We ran r2SCAN meta-GGA on Ca4Ru2CoIrSn8 in Cm and found that its formation energy is -0.5 eV atom⁻¹.

We ran MS0 on an In dopant on a Ge site in V7Ge in Pm-3 (on 1 of 4 sublattice sites) and found that its density of electronic states g(E) within roughly 0.4 eV on either side of the Fermi level is 1.067 states/eV per atom.

When a (010)-cut slab of FeCo5 (roughly 10 angstroms thick) is calculated with HSE06 hybrid DFT, the magnetic moment per atom is 2.0 μB/atom.

We ran HSE06 hybrid DFT on a Ge dopant on a Si site in LaV2Si2C in P4/mmm (on 1 of 8 sublattice sites) and found that its substitutional energy is 0.1 eV.

We ran DFT (PBEsol) on Rb2MgCl2Br2 in I4/mmm and found that its calculated E_gap is 4.3 eV.

We ran r2SCAN meta-GGA on a neutral Au antisite on the Pd site (next to 2 Au and 10 Pd) in Pd7Au2 in P-31m (supercell of 27 atoms, under gold-rich conditions) and found that its energy of formation is -0.2 eV.

We ran r2SCAN meta-GGA on Sr2Pd4SnSb3 in P-4m2 and found that its lattice constant a is 4.631 angstrom and its length of lattice vector c is 10.87 angstrom.

When a neutral Ir-site vacancy (next to 2 Ir and 10 Ni) in Ir3Ni5 in Cmmm (supercell of 32 atoms, under nickel-rich conditions) is calculated with SevenNet-l3i5 (machine-learned potential), the energy of formation is 1.2 eV.

We ran SG4 on a neutral Si-site vacancy (site 5 of 7) in GeSi13 in Imm2 (supercell of 70 atoms, under germanium-rich conditions) (remark: doubtful: it includes the strain energy of another functional's geometry) and found that its energy of formation is 3.3 eV.

When Na5Cl4Br in C2/m is calculated with MACE-MPA-0 (machine-learned potential), the GH is 13.52 GPa, the modulus of elasticity (Hill average) is 33.30 GPa, the Hill-averaged Poisson ratio is 0.231, the isotropic aggregate VP is 4.092 km/s, the polycrystalline shear wave velocity is 2.420 km/s and the elastic Debye temperature θD is 275.9 K.

In the lab, SnO (tetragonal, P4/nmm) shows a formation enthalpy of -286 kJ/mol. We ran r2SCAN+D3(BJ)-ATM on SnO in P212121 and found that its formation energy is -1.3 eV atom⁻¹.

When the (11-20) surface of CaY3 in P-6m2 (7.2 Å film) is calculated with HISS, the work function is 2.9 eV.

When the (001) surface of ScAu4 in I4/m (4.0 Å film) is calculated with PET-OMat-S (machine-learned potential), the surface formation energy is 1.2 J/m^2.

We ran DFT-LDA on a neutral Sb-on-Zr antisite (5-fold site) in Zr5Sb3 in P63/mcm (48-atom cell) and found that its density of electronic states g(E) within roughly 0.4 eV on either side of the Fermi level is 0.725 states/eV per atom.

We ran r2SCAN meta-GGA on the PtBiS(001) surface in P213 (6.3 Å slab) and found that its mean distance to the closest neighbouring atom is 2.479 angstrom, its extent of the slab's atomic coordinates along the surface normal is 5.009 angstrom and its minimum interatomic distance is 2.323 angstrom.

When the CeTiGe(100) surface in P4/nmm (10.0 Å slab) is calculated with MACE-MPA-0 (machine-learned potential), the surface formation energy is 1.3 J/m^2.

We ran OFR2 on V3Rh2Pt in P4/mmm and found that its calculated E_gap is 0.0 eV.

We ran optPBE-vdW on Ni3AgC in Pm-3m and found that its density of electronic states g(E) within roughly 0.4 eV on either side of the Fermi level is 0.806 states/eV per atom, its spin polarization ratio near the Fermi energy is -6.73 % and its largest atomic spin magnetic moment is 0.204 μB.

When a Sr dopant on a Ca site in LiCaCl3 in R3c (on 1 of 6 sublattice sites) is calculated with PBE0-1/3, the calculated widest band gap in the vicinity of the Fermi level is 8.531 eV and the calculated gap between the highest occupied and lowest unoccupied levels is 8.531 eV.

We ran r2SCAN meta-GGA on a Ni dopant on a Co site in Ta2Co in I4/mcm (on 1 of 8 sublattice sites) and found that its lattice constant a is 6.093 angstrom, its length of lattice vector c is 4.949 angstrom, its average distance from the dopant site to its 10 nearest neighbors is 2.584 angstrom and its lattice volume change on a per-atom basis is 0.120 %.

We ran PBEsol+D3(BJ) on a Bi dopant on a Te site (next to 4 Cd) in Cd2Zn2SeTe3 in P-4m2 (on 1 of 12 sublattice sites) (remark: doubtful) and found that its net spin magnetisation per cell is 0.332 μB and its largest atomic spin magnetic moment is 0.067 μB.

We ran DFT (PBEsol) on a Co dopant on a Si site (site 3 of 3) in Si4GeSn3 in Pmm2 (on 1 of 16 sublattice sites) and found that its density of electronic states g(E) within roughly 0.4 eV on either side of the Fermi level is 0.195 states/eV per atom.

We ran DFT (PBEsol) on Hf2Zr3Rh3 in Immm and found that its density of electronic states g(E) within roughly 0.2 eV on either side of the Fermi level is 0.920 states/eV per atom.

We ran r2SCAN+D3(BJ)+SOC on a neutral Pt vacancy (4-fold site) in Ca2RhPt3Sn4 in P-4m2 (30-atom cell) and found that its density of electronic states g(E) within roughly 0.4 eV on either side of the Fermi level is 0.440 states/eV per atom.

We ran r2SCAN+D3(BJ)-ATM on a Pd dopant on a Ru site in RuO2 (ruthenium(IV) oxide) in P42/mnm (on 1 of 8 sublattice sites) and found that its substitutional energy is 1.8 eV.

When Rb2Li4Ac2Bi3Sb in Cm is calculated with r2SCAN meta-GGA, the compression modulus is 24 GPa.

We ran SG4 on a Co dopant on a Ga site (6-fold site) in a sheet of Ga2S3 (gallium sesquisulfide) (on 1 of 16 sublattice sites) and found that its ionization potential (IP) is 6.3 eV.

We ran OFR2 on Bi4P3Se in Pm and found that its density of electronic states g(E) within roughly 0.4 eV on either side of the Fermi level is 0.386 states/eV per atom.

We ran optB88-vdW on Sn substituting for Si in MgSiO3 post-perovskite in Cmcm (1 in 12) (remark: doubtful: it includes the strain energy of another functional's geometry) and found that its substitutional energy is 4.0 eV.

In the lab, bulk Al (phase not stated) shows a band gap of 0 eV (a metal, no gap). When the (110) surface plane of Al (aluminum) in I4/mmm (16.0 Å slab) is calculated with DFT (PBEsol), the calculated E_gap is 0.0 eV.

We ran PET-OMat-S (machine-learned potential) on a La dopant on an Y site (13-fold site) in MgY2 in P4/mmm (on 1 of 16 sublattice sites) and found that its substitutional energy is 0.0 eV.

When a neutral Se-site vacancy in Mo3VS6Se2 in P-6m2 (36 atoms per supercell) is calculated with rVV10, the density of electronic states g(E) within roughly 0.4 eV on either side of the Fermi level is 0.178 states/eV per atom, the net spin magnetisation per cell is 0.000 μB and the largest atomic spin magnetic moment is 0.000 μB.